Computed values

Formula & Symmetry & System & Theory & Remark & Result \\
\hline
gaseous InH2(OEt) & - & name: ethoxodihydridoindium & G0W0@ωB97X-D3(BJ)//ωB97X-D3(BJ) & not checked against measurements & binding energy of occupied level 2 (counted from the highest, with levels of like energy grouped) 11.2 eV; binding energy of occupied level 3 (counted from the highest, with levels of like energy grouped) 12.8 eV; binding energy of occupied level 4 (counted from the highest, with levels of like energy grouped) 13.1 eV; binding energy of occupied level 5 (counted from the highest, with levels of like energy grouped) 13.6 eV; binding energy of occupied level 6 (counted from the highest, with levels of like energy grouped) 14.4 eV; binding energy of occupied level 7 (counted from the highest, with levels of like energy grouped) 15.3 eV \\
InGaZnO4 (R3m) with Se on 11.1% of the Ga sites (1.4×10²¹ cm⁻³) & - & crystal with Ga and Zn in separate layers, periodic array of neutral dopants, at the undoped r2SCAN lattice, site symmetry m, no spin-orbit coupling & r2SCAN & not checked against measurements; another form is close in energy, and other methods may prefer it & share of the conduction band edge on Se 3.2 %; spin splitting of the conduction band edge (minority minus majority) 0.026 eV \\
adsorbate-free β-Si3N4(0001) & - & C atom (bonded to H, 2 C and Mg) of adsorbed MgCp2 (with a ligand detached from its metal), 0.67 nm⁻² coverage & r2SCAN on r2SCAN+rVV10 geometries & the surface is metastable, as it has a lower form; partly dissociated, with a bond stretched by over 18%; at best metastable, as a reacted form is lower & Bader charge of C (ground state) -0.13 e \\
extra Cu atom at an interstitial site near the amorphous Al2O3/amorphous InGaZn4O7 interface & - & distance to interface 1 = 1.8 Å, in a-Al2O3, CN(O) = 4 at q = +3, CN(O) = 4 at q = +1 & HISS & one site in one model; not converged with the cell's size; the same calculation in HSE06 missed its lab check & effective correlation energy U (charge +2) 2.17 eV \\
a single V adatom on Al(100) & - & - & r2SCAN+rVV10 & this method missed its lab check on barriers & hopping diffusion barrier in the easiest direction 0.848 eV; barrier for exchange with a surface atom 0.460 eV \\
bare, unpassivated (110) In0.5Ga0.5As & - & surface Ga atom (bonded to 3 As, and to O of the adsorbate; 0.6 Å below the adsorbate-free surface's top heavy atom) beside intact adsorbed MoO2Cl2, 0.69 nm⁻² coverage & r2SCAN on r2SCAN+rVV10 geometries & the alloy is an ordered stand-in & Bader charge of Ga (ground state) 0.86 e; Bader charge of Ga (with the core hole, counting its charge) 0.84 e \\
WHF5 + AlH3 → WH2F4 + AlH2F (gas-phase ligand exchange) & - & - & ωB97M-V//ωB97X-D3(BJ) & not checked against measurements; one step's saddle wasn't found in DFT & transition-state enthalpy at 298 K (relative to the separated reactants, singlet path, step 2 of 2) -153.7 kJ/mol \\
HZO & Pc, no. 7 & substitutional Mn impurity at the Hf site, polar orthorhombic phase, Hf and Zr in alternate (001) planes, charge 0, spin 3/2, about C1 symmetry, nucleus: O with 1 Mn at 2.00 Å, 1 Hf at 2.13 Å and 2 Zr at 2.13 to 2.31 Å, 2.0 Å from the atom with the most spin & r2SCAN on HSE06 geometries & in a test radical the isotropic part was over 25% off the all-electron value & isotropic ¹⁷O hyperfine coupling a 0.08 MHz; axial ¹⁷O hyperfine coupling b (A∥ = a + 2b) 1.91 MHz \\
rhodium & Fm-3m, no. 225 & cleavage through a sheet of interstitial He in the (111) plane, 4.0 He atoms/nm² (1 per 4 primitive surface cells), charge-neutral supercell, cleaved between atomic layers 2.19 Å apart, He on the relaxed cleavage surface & r2SCAN & r2SCAN probably overstates the clean faces' magnetism & work function (of the face with He) 5.12 eV \\
pristine (110) surface of rutile SnO2 & - & ordered monolayer of the phosphonic acid C8H19O3P (R-PO(OH)2 → RPO3H* + H*, R = octyl, H* on a surface anion), 3.11 molecules per square nanometre, with 2 in the computational cell & rev-vdW-DF2 & not checked against measurements; sensitive to the slab's thickness; a proton has passed between the heads, so the equation gives their average form & reaction energy per molecule (from the uncoated surface and the gas, negative if favourable) -3.83 eV; reaction energy per area (from the uncoated surface and the gas, negative if favourable) -11.9 eV/nm² \\
rhombohedral lanthanum aluminate & - & substitutional Mg impurity at the Al site next to a substitutional Si impurity at the Al site, charge-state-specific ground-state geometry & DD-r2SCAN & not checked against measurements & transition level above valence band (+1/0) 0.60 eV \\
H_i near the amorphous-Al2O3/β-Ga2O3(-201) heterointerface & - & 4.3 Å into the β-Ga2O3 from interface 1, bonded to 1 O at charge +1, bonded to 2 Ga at charge -1 & HSE06 & one site in one model & net spin moment (charge state +1) 0.00 μB; length of the H atom's shortest bond, to O (charge state +1) 0.965 Å; intrinsic atomic orbital (IAO) charge of the H atom (charge state +1) 0.38 e \\
single W atom adsorbed at a close-packed step of Pd(100) & - & - & RPBE & the same calculation in r2SCAN+rVV10 missed its lab check on barriers; the adatom is metastable, as it's lower once it enters or rearranges the surface; the program warned about an electronic state; the slab's magnetism may be an artefact & hopping barrier along the step's foot 1.185 eV \\
amorphous In-Ga-O with In:Ga = 1:5 & - & Ga atom (bonded to 4 O; 3.41 Å from the defect) at an O vacancy with two H 3.9 and 4.1 Å away (charge 0; as two H on metals; the missing O was bonded to 3 Ga; the metals nearest to the vacant site are Ga at 2.1 Å, Ga at 2.1 Å, Ga at 2.8 Å, Ga at 2.9 Å and Ga at 2.9 Å) & LAK on r2SCAN geometries & such values missed their lab check; a learned potential made the glass; includes a lasting rearrangement of the glass & quadrupole coupling C_Q of ⁷¹Ga -23.5 MHz \\
α-gallium oxide & - & substitutional Ce impurity at the Ga site & HSE06 & - & distance from the Ce atom to its nearest neighbour, O (charge +2) 2.08 Å; displacement of the Ce atom from the lattice site (charge +2) 0.30 Å; distance from the Ce atom to its nearest neighbour, O (charge +1) 2.09 Å; displacement of the Ce atom from the lattice site (charge +1) 0.28 Å; distance from the Ce atom to its nearest neighbour, O (charge 0) 2.17 Å; displacement of the Ce atom from the lattice site (charge 0) 0.42 Å \\
low-cristobalite SiO2(101) carrying 4.9 single (Q³) SiOH groups per 100 Å² & - & reaction In-O-H* + SiH3(NiPr2) → In-O-SiH3* + HNiPr2 (next cycle's ligand exchange; following O-H* + InMe3 → O-InMe2* + CH4 and then O-InMe2* + H2O → O-InMe(OH)* + CH4 and then O-InMe(OH)* + H2O → O-In(OH)2* + CH4; the grafted In is bonded to one O and one OH of the surface), 1.63 nm² supercell & r2SCAN+rVV10 & this method missed its lab check on barriers; a barrierless path may exist; a lower path may exist; the starting surface has a lower form & activation barrier (from the adsorbed state) 0.05 eV; transition-state energy (relative to the separated reactants) -0.55 eV \\
the gas-phase oxygen transfer Co(CH2CHCH2)(CO)2 + N2O → CoO(CH2CHCH2)(CO)2 + N2 & - & - & transition-state theory with Eckart tunneling on ωB97M-V//ωB97X-D3(BJ) & this method missed its lab check on rates; needs a change of spin, so may be far slower; another path, which needs no crossing of spins, may set the rate; a far lower saddle may exist & log10 of the rate constant in cm³ molecule⁻¹ s⁻¹ (100 °C, triplet path, high-pressure limit) -25.2; log10 of the rate constant in cm³ molecule⁻¹ s⁻¹ (200 °C, triplet path, high-pressure limit) -22.5; log10 of the rate constant in cm³ molecule⁻¹ s⁻¹ (300 °C, triplet path, high-pressure limit) -20.7; log10 of the rate constant in cm³ molecule⁻¹ s⁻¹ (400 °C, triplet path, high-pressure limit) -19.4 \\
aqueous Ge–Ge bond scission in the Ge model cluster GeH2(GeH3)–GeH3 by HF & - & with 6 extra water molecules treated explicitly, 1 mol L⁻¹ etchant, direct pathway involving no adduct & ωB97M-V/SMD//B3LYP-D4 & this method missed its lab check; the change with temperature is unreliable; ωB97M-V's barriers for Ge and SiGe are far above those from measured etch rates & Gibbs energy barrier at 80 °C (largest rise from the reactants or any minimum reached first) 163.3 kJ/mol; log10 of the Eyring rate per bond in s⁻¹ (80 °C, 1 mol/L of etchant) -11.3 \\
the reaction Ru(chd)* → Ru(cyclo[CH2CHCHCHCHCH])* + H* on Ru(10-15) precovered with 13.3 O per nm² & - & 1.35 nm² cell, chd: 1,3-cyclohexadiene & optB88-vdW//rev-vdW-DF2 & the same calculation in rev-vdW-DF2 missed its lab check on clean surfaces' barriers; the layer rearranges into a higher form than its reference, and a lower one may exist; the barrier may be too high, as the path starts above the reactants' lowest state; the search may have missed a lower arrangement of the layer; the barrier may be too low, as DFT didn't follow the whole path & activation barrier from the adsorbed reactant 0.91 eV; reverse activation barrier from the separately adsorbed products 0.14 eV \\
near-interface O_i at the GaN(0001)/Al2O3 interface & - & 3.8 Å into the amorphous Al2O3 from interface 1, the Ga face, (0001), of GaN against Al2O3, bonded to 2 Al + 1 Ga at charge 0, bonded to 2 Al + 1 Ga at charge -2, Fermi level at the VBM of GaN, against O2 molecules & HISS & one site in one model; includes a wider rearrangement of the stack; the defect moves or rebonds away from this site; not checked against measurements & formation energy (charge -2) 3.11 eV \\
zinc-blende GeSi & - & W interstitial, modeled as ordered, uncharged defect & r2SCAN + T-matrix & not checked against measurements; the real, disordered material conducts heat much less well & lowest resonant phonon-scattering frequency (sharp or broad, from the scattering phase shifts) 4.4 THz \\
amorphous InGaZnO4 with 6.9 OH per nm² & - & band of the bend of OH bonded to two Zn (the lower in wavenumber of 2 such; one mode per cell) at the reacting site before the step O-H* + O-ZnEt* → (O)2Zn* + C2H6 (earlier: ZnEt2 binds at O-H and loses Et as C2H6), 1.2 nm² cell & r2SCAN+rVV10 & such values missed their lab check in r2SCAN+rVV10; one small patch, and a learned potential made the glass; less sure, as it couples to atoms that were held & harmonic wavenumber 667 cm-1; harmonic wavenumber with D in place of H 490 cm-1 \\
amorphous In-Ga-Zn oxide (In:Ga:Zn = 1:4:1) & - & O atom (bonded to 1 In, 2 Ga and 1 Zn; 2.65 Å from the defect) at interstitial H (charge -1; as a hydroxyl; nearest metals Ga at 2.5 Å, In at 2.7 Å, In at 2.8 Å, In at 3.2 Å and Ga at 3.2 Å) & LAK on r2SCAN geometries & such values missed their lab check; a learned potential made the glass; metals trap two of the electrons, and in HSE06 such forms are almost never as stable as charge +1 & quadrupole coupling C_Q of ¹⁷O -3.11 MHz \\
amorphous In-Zn-O with In:Zn = 1:1 & - & O atom (bonded to 3 In and 2 Zn; 3.32 Å from the defect) at an O vacancy holding one H (charge -1; as H on metal; the missing O was bonded to 3 In; nearest metals In at 2.1 Å, In at 2.2 Å, In at 2.3 Å, Zn at 3.1 Å and Zn at 3.2 Å) & HSE06 on r2SCAN geometries & such values missed their lab check; a learned potential made the glass; it may ionize in a larger cell; metals trap two of the electrons, and in HSE06 such forms are almost never as stable as charge +1 & quadrupole coupling C_Q of ¹⁷O 1.28 MHz \\
P42/nmc tetragonal ZrO2, Al on 12.5% of cation sites, compensating O vacancies on 3.12% of O sites & - & polar-phase (111) in-plane lattice, ε∥ = 0%, this phase in its lowest-energy epitaxial orientation, single quasirandom Zr28Al4O62 supercell & r2SCAN+rVV10 & the tetragonal cell is distorted, and is tetragonal only on average & effective coordination number of Al 4.3; mean bond length of Al 1.827 Å; effective coordination number of Zr 6.6; mean bond length of Zr 2.145 Å; effective coordination number of O 3.1; mean bond length of O 2.088 Å \\
amorphous In-Zn oxide (In:Zn = 1:3) & - & Zn atom (with a share of the trapped electrons; neighbours O at 1.98, 2.01 and 2.08 Å; nearest metal In at 2.68 Å; 1.86 Å from the defect) at an O vacancy holding one H (charge -1; as H on metal; the missing O was bonded to 1 In and 3 Zn; nearest metals Zn at 1.9 Å, Zn at 2.0 Å, Zn at 2.1 Å, In at 2.2 Å and Zn at 3.1 Å) & HSE06 on r2SCAN geometries & such values missed their lab check; a learned potential made the glass; it may ionize in a larger cell; metals trap two of the electrons, and in HSE06 such forms are almost never as stable as charge +1; the sign means little, as η is near 1 & quadrupole coupling C_Q of ⁶⁷Zn -18.3 MHz; field-gradient asymmetry η 0.90 \\
surface-hydroxylated m-HfO2(001) (7.6 OH_br/nm²) & - & surface Hf atom (bonded to 6 O, and to C of the adsorbate; 1.1 Å below the adsorbate-free surface's top heavy atom) beside intact adsorbed CO, 0.95 nm⁻² coverage & r2SCAN on r2SCAN+rVV10 geometries & - & Bader charge of Hf (ground state) 2.62 e; Bader charge of Hf (with the core hole, counting its charge) 2.76 e \\
alpha-quartz germanium dioxide & P3121, no. 152 & substitutional F impurity at the O site next to a Ge-site vacancy, charge -3, atom: O with 2 Ge at 1.75 to 1.90 Å, part of the defect & r2SCAN ΔSCF & such values missed their lab check & final-state (screening) part of the O 1s shift (relative to the perfect crystal) -0.23 eV \\
Nb4N3 & I4/mmm, no. 139 & substitutional Ti impurity at the Nb site, lowest-energy inequivalent site, rich limits bounded by the elemental phases or spontaneous vacancy formation, competing compounds not considered & r2SCAN & not checked against measurements & solution energy (Nb-rich, Ti from bulk Ti) -1.32 eV; solution energy (N-rich, Ti from bulk Ti) -2.95 eV \\
the reaction SiH3N(CH3)2* → SiH2N(CH3)2* + H* on Si-terminated C54-TiSi2(111) precovered with 5.9 I per nm² & - & 1.36 nm² cell & harmonic transition-state theory on RPBE//rev-vdW-DF2 & an adsorbed state may be short-lived; the layer has a lower arrangement that the search missed; the saddle has no imaginary mode on a rigid slab; the surface itself rearranges; may be too fast, as any rise to the separated fragments isn't counted; the reactant is unbound in this method, so this means little & log10 of the forward rate constant in s⁻¹ (200 °C) -10.1; log10 of the forward rate constant in s⁻¹ (300 °C) -6.7; log10 of the forward rate constant in s⁻¹ (400 °C) -4.3 \\
MoCl4* → MoCl3* + Cl* on Mo(321) precovered with 5.4 Si/nm² & - & surface cell area 1.11 nm² & harmonic transition-state theory on r2SCAN+rVV10//rev-vdW-DF2 & the same calculation in rev-vdW-DF2 missed its lab check on clean surfaces' barriers; may be too fast, as any rise to the separated fragments isn't counted & log10 of the reaction probability per collision from the gas (300 °C) 0.0 \\
an interstitial O2 molecule in amorphous In-Ga-Zn oxide (In:Ga:Zn = 2:1:3) & - & at a site beside a void where it rests at charge 0 as a triplet O2 molecule, with O bonded to Zn at 2.36 Å, Zn at 2.43 Å, and O bonded to Zn at 2.20 Å, Fermi level at the conduction band minimum, against O2 gas & HISS & a learned potential made the glass; not checked against measurements, and a related check on crystals missed; without dispersion; one site in one model & formation energy (charge -1) 0.89 eV \\